compound & symmetry & case & theory & remark & result & lab value \\
\hline
PrNi2Ge2 & I4/mmm & (101) surface, ending in half a plane of Pr over Ni & r2SCAN & - & workfunction 3.18 eV & - \\
Au$_2$Ba$_5$In (001) & I4/mcm, #140 & terminated by half a layer of In, with 2 Ba beneath & r2SCAN & - & surface energy γ 0.46 J/m² & - \\
Ba$_2$LaO$_6$Sb & R$\bar{3}$, #148 & Si substituting for Sb (SiSb) & r2SCAN with HSE06 band edges & - & zero-phonon transition energy for electron capture by the q = 0 defect 4.26 eV; relaxation energy for electron capture in charge state 0 1.25 eV; avg. phonon energy (e⁻ capture at q = 0) 60 meV; lower bound to the Huang-Rhys S factor for electron capture at a centre in charge state 0 20.8; classical electron capture barrier ΔE$_b$ (initial charge 0) 1.81 eV; emission peak energy for radiative electron capture in charge state 0 3.01 eV & - \\
BaO$_{12}$Sr$_3$Ti$_4$ & P4/mmm, #123 & - & r2SCAN & - & d$_{NN}$(Ti–O) 1.94 angstrom; d$_{NN}$(Sr–O) 2.74 angstrom; d$_{NN}$(Ba–O) 2.78 angstrom & - \\
YBiO4 & P2/c & interstitial Bi, in equilibrium with the phases into which the crystal would decompose & r2SCAN with HSE06 band edges & further charges may be stable & formation energy with the Fermi level at midgap 2.32 eV & - \\
gallium(III) nitride & - & Ca–Ca defect pair (CaGa–CaGa) & HSE06 & - & pair binding energy for Ca$_{\mathrm{Ga}}^{-}$ + Ca$_{\mathrm{Ga}}^{0}$ ⇌ (Ca$_{\mathrm{Ga}}$-Ca$_{\mathrm{Ga}}$)$^{-}$ (positive = bound) 0.19 eV; pair binding energy for Ca$_{\mathrm{Ga}}^{-}$ + Ca$_{\mathrm{Ga}}^{-}$ ⇌ (Ca$_{\mathrm{Ga}}$-Ca$_{\mathrm{Ga}}$)$^{2-}$ (positive = bound) -0.57 eV & - \\
α-PbO2-type SnO2 & Pbcn & (023) surface, ending in Sn0.25O0.5 (out of SnO2) over Sn0.75O1.5 (out of SnO2) and SnO2 & r2SCAN & - & Sn surface-atom displacement along the outward normal, referenced to the slab center -0.35 angstrom & - \\
gallium(III) arsenide & - & vacancy–Te defect pair (VGa–TeAs) & HSE06 & v_Ga can rearrange into a lower defect & pair binding energy for Fermi level at the valence band maximum (positive = bound) 0.71 eV; pair binding energy for Fermi level in the middle of the gap (positive = bound) 1.41 eV; pair binding energy for Fermi level at the conduction band minimum (positive = bound) 1.43 eV; pair binding energy for neutral defects (positive = bound) 2.06 eV & - \\
ferrous dititanate (100) & Cmcm, #63 & terminated by half a layer of FeTi$_2$O$_5$, with FeTi$_2$O$_5$ beneath & r2SCAN+U & - & Fe surface-atom displacement along the outward normal, referenced to the slab center -0.12 angstrom; Ti surface-atom displacement along the outward normal, referenced to the slab center -0.12 angstrom & - \\
bixbyite yttrium(III) oxide & - & interstitial Zn diffusion, doubly positive & RPA+ on HSE06's orbitals & this method missed its lab check & energy barrier for migration in three dimensions 0.73 eV & - \\
Dy2OS2 & P21/c & interstitial Dy & HSE06 & further charges may be stable; 4f levels left out & (3+/2+) charge transition level above the VBM 2.16 eV; (3+/2+) charge transition level below the CBM 1.38 eV; (2+/0) charge transition level above the VBM 2.48 eV; (2+/0) charge transition level below the CBM 1.07 eV & - \\
monoclinic iron monogermanide (100) & - & Ge-terminated, with Fe beneath & r2SCAN & - & workfunction 4.52 eV & - \\
AuGa$_2$Ti (111) & P4/mmm, #123 & AuGa2Ti-terminated, with AuGa2Ti beneath & r2SCAN & - & workfunction 4.43 eV & - \\
molybdenum (110) & - & Mo-terminated, with Mo beneath & r2SCAN & - & surface energy γ 3.04 J/m² & Mo (Im-3m): mean surface energy 2.6 J/m² \\
CCoFeGe$_2$Y$_2$ (001) & Cm, #8 & YGe-terminated, with Co beneath & r2SCAN & - & workfunction 3.14 eV & - \\
wurtzite AlN & P63mc & C on N's site next to Ti on Al's site & r2SCAN & - & (+/0) charge transition level above the VBM 0.24 eV; (0/-) charge transition level above the VBM 4.34 eV & - \\
ordered Fe$_3$Sn$_{0.5}$Si$_{0.5}$ (001) & P4/mmm, #123 & terminated by 2 Fe, with FeSi beneath & r2SCAN & - & workfunction 4.33 eV & - \\
N$_3$Sr$_2$Ta & C2/c, #15 & W substituting for Ta (WTa) & r2SCAN with HSE06 band edges & - & (+/0) charge transition level above the VBM 2.60 eV; (+/0) charge transition level below the CBM 0.91 eV & - \\
CaHK$_3$O$_8$P$_2$ (11$\bar{1}$) & C2/m, #12 & terminated by half a layer of K, with O beneath & r2SCAN & - & surface energy γ 0.54 J/m² & - \\
Tl3BSe3 & P21/m & self-trapped electron & r2SCAN+rVV10 & no self-trapped carrier was found & trapping energy E$_{trap}$ 0.00 eV & - \\
O$_9$Sr$_3$Ti$_2$V (110) & C2/m, #12 & terminated by half a layer of O, with SrTiO beneath, from the bulk band edges & HSE06 & - & E$_{vac}$ − E$_{VBM}$ 6.56 eV & - \\
olivine-type Mg2SiS4 & Pnma & Mg vacancy, site 4c at 0.23 0.25 0.49 & r2SCAN with HSE06 band edges & further charges may be stable & zero-phonon transition energy for electron capture by the q = -1 defect 2.64 eV; relaxation energy for electron capture in charge state -1 0.45 eV; avg. phonon energy (e⁻ capture at q = -1) 39 meV; lower bound to the Huang-Rhys S factor for electron capture at a centre in charge state -1 11.5; classical electron capture barrier ΔE$_b$ (initial charge -1) 2.64 eV; emission peak energy for radiative electron capture in charge state -1 2.19 eV & - \\
NTa$_2$Zr (101) & P4/nmm, #129 & Zr-terminated, with Ta beneath & r2SCAN & - & workfunction 3.76 eV & - \\
monostrontium ruthenate (001) & P2$_1$/m, #11 & O-terminated, with RuO beneath & r2SCAN & - & O surface-atom displacement along the outward normal, referenced to the slab center -0.06 angstrom & - \\
Ba$_2$S$_4$Zr (001) & I4/mmm, #139 & S-terminated, with Ba beneath, from the bulk band edges & r2SCAN+rVV10 & - & E$_{vac}$ − E$_{VBM}$ 4.66 eV & - \\
O$_7$SrV$_2$Zn (100) & P2$_1$/c, #14 & O-terminated, with O and SrZnVO$_2$ beneath & r2SCAN & - & occupied surface-state energy relative to the VBM 0.17 eV; isotropic surface stress f (tensile positive) 0.1 N/m & - \\
magnesium dihydroxide & P$\bar{3}$m1, #164 & - & HSE06 & - & computed monolayer band gap 4.79 eV & - \\
SnS1.256O0.744 & P-3m1 & random alloy & HSE06 & The cell didn't keep the structure that is given, since its atoms lie 0.36 Å (rms) from their sites, so its values are those of a distorted form & computed E$_g$ 2.75 eV & - \\
AuGeTe & Pmn2$_1$, #31 & - & r2SCAN+rVV10 & - & stacking period per layer in the parent crystal 8.39 angstrom; d$_{min}$ (interlayer, atom to atom) 4.03 angstrom & - \\
CoGd$_3$Ni (100) & C2/m, #12 & Ni-terminated, with Gd beneath & r2SCAN & - & magnetic moment within the atomic spheres of the uppermost Gd atoms 7.29 μB; magnetic moment within the atomic spheres of the uppermost Co atoms 1.43 μB & - \\
Al$_3$Co$_2$CuZr$_3$ (10$\bar{1}$0) & P$\bar{6}$2m, #189 & terminated by half a layer of ZrCuAl, with Al beneath & r2SCAN & - & isotropic surface stress f (tensile positive) 1.3 N/m & - \\
O$_5$Ru$_2$ (001) & C2/c, #15 & O-terminated, with O and Ru beneath & r2SCAN & - & magnetic moment within the atomic spheres of the uppermost Ru atoms 0.30 μB & - \\